Calculated properties

r2SCAN+rVV10 gives Pt(111) on SrF2(110) (fluorite structure) an interfacial separation of 2.54 Å.

r2SCAN+rVV10 gives hexagonal CaAgAs (10-10) covered by cubic Nb (110) (remark: this method failed a lab check: work of separation) a separation work of 2.85 J/m^2.

r2SCAN+rVV10 with HSE06 band edges predicts that tetragonal ZrGeO4 (001) covered by tetragonal Fe2B (001) (remark: this method failed a lab check: a barrier's change between two metals on one substrate) has an electron Schottky barrier of 1.94 eV and a hole Schottky barrier of 3.88 eV.

r2SCAN+rVV10 gives Fm-3m Al(100) on R32 Ni3Se2(10-11) a separation work of 1.63 J/m^2, a closest atomic contact across the interface of 2.32 Å and a work function difference (Al minus Ni3Se2) of -0.271 eV.

r2SCAN+rVV10 predicts that cubic Na2O (110) covered by orthorhombic TiSi (001) has a closest atomic contact across the interface of 1.79 Å and an interfacial dipole shift of 2.37 eV.

r2SCAN+rVV10 predicts that Fm-3m Pd(100) on Fd-3m ZnAl2O4(110) (remark: this method failed a lab check: work of separation) has a separation work of 1.47 J/m^2.

r2SCAN+rVV10 predicts that P42/mnm IrO2(101) on P63/mmc Ru(0001) has a separation work of 3.57 J/m^2, a closest atomic contact across the interface of 1.94 Å and a work function difference (IrO2 minus Ru) of 0.184 eV.

r2SCAN+rVV10 predicts that monoclinic Pt3Si (11-1) covered by rhombohedral Sb (0001) has a separation work of 1.60 J/m^2, a closest atomic contact across the interface of 2.53 Å and a work function difference (Sb minus Pt3Si) of -1.31 eV.

r2SCAN+rVV10 with HSE06 band edges gives hexagonal MoS2 (0001) covered by orthorhombic TiGe2 (010) (remark: this method failed a lab check: a barrier's change between two metals on one substrate) an electron Schottky barrier of 0.420 eV and a hole Schottky barrier of 1.03 eV.

r2SCAN+rVV10 gives Pm-3m NbRh3(110) on C2/m Al2O3(100) a closest atomic contact across the interface of 2.21 Å and an interfacial dipole shift of 0.512 eV.

r2SCAN+rVV10 with HSE06 band edges gives Fd-3m LaRh2(110) on Pnma SrTa2O6(100) (remark: this method failed a lab check: a barrier's change between two metals on one substrate) an electron Schottky barrier of 0.341 eV and a hole Schottky barrier of 4.46 eV.

r2SCAN+rVV10 gives tetragonal HfO2 (100) covered by orthorhombic ScAlO3 (001) a separation work of 2.22 J/m^2, a closest atomic contact across the interface of 2.05 Å and an interfacial dipole shift of 0.949 eV.

a dielectric-dependent hybrid with spin–orbit coupling predicts that NaNbO3/K0.5Na0.5TaO3 on NdGaO3(001) (remark: this method failed a lab check: barrier for electrons) has an electron barrier from NaNbO3 into K0.5Na0.5TaO3 of 0.465 eV.

r2SCAN+rVV10 gives CaO [Pm-3m] a net spin moment of 0.00 μB/atom.

r2SCAN+rVV10 gives tetragonal SrS2 (112) covered by cubic Na2Se (110) a separation work of 0.530 J/m^2, a closest atomic contact across the interface of 2.75 Å and an interfacial dipole shift of -0.178 eV.

r2SCAN+rVV10 gives cubic InP (100) covered by tetragonal InGaAs2 (001) [zincblende (100)], lattice match 2 a separation work of 2.09 J/m^2, a closest atomic contact across the interface of 2.55 Å and an interfacial dipole shift of -0.0850 eV.

r2SCAN+rVV10 with HSE06 band edges gives monolayer MgPSe3 stacked on monolayer SnSb2Te4 an electron barrier from SnSb2Te4 into MgPSe3 of 0.832 eV.

r2SCAN+rVV10 predicts that R-3m Sr2NBr(10-14) on Pmn21 Cu2ZnSiS4(010) has a separation work of 0.717 J/m^2, a closest atomic contact across the interface of 1.81 Å and an interfacial dipole shift of -1.36 eV.

r2SCAN+rVV10 predicts that rhombohedral PdCoO2 (01-12) covered by monoclinic CuAl (11-2) has a separation work of 2.49 J/m^2, a closest atomic contact across the interface of 1.81 Å and a work function difference (CuAl minus PdCoO2) of -0.664 eV.

r2SCAN+rVV10 predicts that the WSSe monolayer (S side down)/TiC (100) interface has an unrelaxed W_sep of 0.440 J/m^2, an interfacial spacing of 3.11 Å, a WF of the contact of 4.67 eV and a ΔE_vac on adding the sheet of -0.742 eV.

r2SCAN+rVV10 gives hexagonal MoP (10-10) covered by tetragonal Fe2B (001) a separation work of 4.46 J/m^2, a closest atomic contact across the interface of 2.23 Å and a work function difference (Fe2B minus MoP) of -0.621 eV.

r2SCAN+rVV10 with HSE06 band edges gives R-3m NaHF2(01-12) on P2/c InTaO4(010) a hole barrier from NaHF2 into InTaO4 of -2.74 eV and an electron barrier from InTaO4 into NaHF2 of 1.31 eV.

r2SCAN+rVV10 gives cubic Cu3TaTe4 (110) covered by tetragonal BaTiO3 (100) a separation work of 0.508 J/m^2, a closest atomic contact across the interface of 1.96 Å and an interfacial dipole shift of -0.317 eV.

HSE06 with spin–orbit coupling predicts that an InP/In0.5Ga0.5As0.9375P0.0625 heterostructure, coherently strained to (001)-oriented In0.375Ga0.625As has an electron barrier from InP into In0.5Ga0.5As0.9375P0.0625 of -0.230 eV, a hole barrier from InP into In0.5Ga0.5As0.9375P0.0625 of -0.403 eV, a calculated E_g(InP) of 1.40 eV and a calculated E_g(In0.5Ga0.5As0.9375P0.0625) of 0.770 eV.

r2SCAN+rVV10 gives Fm-3m Ir(111) on P42/mnm ZnF2(101) (remark: this method failed a lab check: work of separation) a separation work of 1.08 J/m^2.

r2SCAN with HSE06 band edges predicts that SiGe (001) contacted by Cu (remark: this method failed a lab check: a barrier's change between two nitrides or other such compounds on Si or Ge) has an electron Schottky barrier of 0.668 eV and a hole Schottky barrier of 0.366 eV.

r2SCAN+rVV10 predicts that cubic LaPd3 (100) covered by cubic Pt (100) has a separation work of 3.86 J/m^2, a closest atomic contact across the interface of 2.71 Å and a work function difference (Pt minus LaPd3) of 2.79 eV.

r2SCAN+rVV10 gives the Nb2C (0001)–NiAl (110) interface an ideal work of separation (W_sep) of 4.29 J/m^2, a work of adhesion (capped at twice the metal surface energy) of 4.00 J/m^2, a contact angle of 0 degrees and an interfacial separation of 2.19 Å.

r2SCAN+rVV10 with HSE06 band edges predicts that a rhombohedral InSe (0001)/tetragonal CdZnTe2 (100) [zincblende (110)] heterostructure has a hole barrier from InSe into CdZnTe2 of -0.361 eV and an electron barrier from CdZnTe2 into InSe of -0.766 eV.

r2SCAN+rVV10 predicts that rhombohedral Sb (01-15) covered by orthorhombic Ru5Si3 (010) has a separation work of 1.83 J/m^2, a closest atomic contact across the interface of 2.50 Å and a work function difference (Ru5Si3 minus Sb) of 0.643 eV.

r2SCAN+rVV10 predicts that Fd-3m Ca2Ta2O7(110) on R-3c LaAlO3(11-20) has a separation work of 1.06 J/m^2, a closest atomic contact across the interface of 1.95 Å and an interfacial dipole shift of 0.301 eV.

r2SCAN+rVV10 predicts that orthorhombic Ba3P4 (110) covered by cubic Au (110) (remark: this method failed a lab check: work of separation) has a separation work of 1.55 J/m^2.